zinc-blende GaSb in F-43m, vacancy of Ga next to a vacancy of Sb, charge 0, atom: Sb with 3 Ga at 2.63 to 2.65 Å, 2.3 Å from the defect
functional: HSE06 ΔSCF on r²SCAN geometries
remark: such values missed their lab check, which had only other elements; one k-point can split like atoms by about 0.3 eV
Sb 3d core-level shift relative to the perfect crystal: -0.63 eV